Computed values

When Ba₄Cu (Pm3̄m, no. 221) (in the Ba₄Pt lattice) is calculated with SG4, the density of states within about 0.2 eV of the Fermi energy is 1.203 states/eV per atom.
When CrFeCoSn (F4̄3m, no. 216) is calculated with HISS, the density of states within about 0.2 eV of the Fermi energy is 0.895 states/eV per atom, the spin polarisation near the Fermi level is -63.41 % and the maximum site-projected spin moment is 4.026 Bohr magnetons.
When Ba2CdIn (Fm-3m) is calculated with LDA, the density of states within about 0.2 eV of the Fermi energy is 0.688 states/eV per atom and the mean carrier speed at the Fermi energy is 5.233 10⁵ m/s.
When Ta₂Al₃ (Fdd2, no. 43) is calculated with LDA, the density of states within about 0.2 eV of the Fermi energy is 0.583 states/eV per atom.